Computed values

| crystal | symmetry | system | method | remark | DOS within ~0.2 eV of E_F [states/eV per atom] |
|---|---|---|---|---|---|
| orthorhombic AlNaOSe | Pmm2, no. 25 | using the AgAlOSe cell parameters | PBE+D3(BJ) | doubtful | 0.196 |